Compound & Symmetry & Theory & Result \\
\hline
orthorhombic Fe1 Mn14 Sn1 & Amm2, no. 38 & DFT (r2SCAN) & density of states N(E) averaged over approximately E$_F$ ± 0.4 eV 0.689 states/eV per atom; spin polarization around the Fermi energy -46.27 %; highest spin magnetic moment among all atomic sites 3.846 μ_B \\
cubic Cr2 Ir1 & Fd$\bar{3}$m, no. 227 & DFT (PBEsol) & E$_{form}$ -0.11 eV atom⁻¹ \\
monoclinic Hf1 Se2 Sn1 Te2 & Cm, no. 8 & rVV10 & density of states N(E) averaged over approximately E$_F$ ± 0.2 eV 0.415 states/eV per atom; G$_{VRH}$ 11.10 GPa; VRH-averaged elastic modulus E 29.62 GPa; VRH Poisson's ratio 0.334 \\
Sc2Rh4ZnPb & R-3m & MS-B86bl & density of states N(E) averaged over approximately E$_F$ ± 0.2 eV 0.198 states/eV per atom \\